First-principles data

Calculations on the reaction Si2H5* → SiH* + SiH4(g) (elimination from an adsorbed fragment; the group's SiH3 leaves with one of its own H atoms) at the two atoms of one dimer (Si-Si2H5 and Si-H) on Si(001)-(2×1) with all other surface sites capped by H (2.36 nm² supercell) with rev-vdW-DF2//r²SCAN+rVV10 (remark: not checked against measurements) yield an activation barrier of 1.69 eV, a reverse barrier (from the adsorbed products) of 0.04 eV and an overall barrier (largest rise from any state to a later one, desorption included) of 1.88 eV.
With rev-vdW-DF2//r²SCAN+rVV10, we obtain for the reaction O-GaMe2* + O → O-GaMe(CH2)* + OH (hydrogen abstraction by a radical; following O-H* + GaMe3 → O-GaMe2* + CH4; the grafted Ga is bonded to one O and one OH of the surface) on hydroxylated α-cristobalite SiO$_{2}$(101) (single silanols, 4.9 OH/nm²) (cell area 1.63 nm²) (remark: not checked against measurements) an activation barrier (from the adsorbed state) of 0.13 eV, a transition-state energy (relative to the separated reactants) of -0.41 eV, a reverse barrier (from the adsorbed products) of 0.09 eV and an overall barrier (largest rise from any state to a later one, desorption included) of 0.42 eV.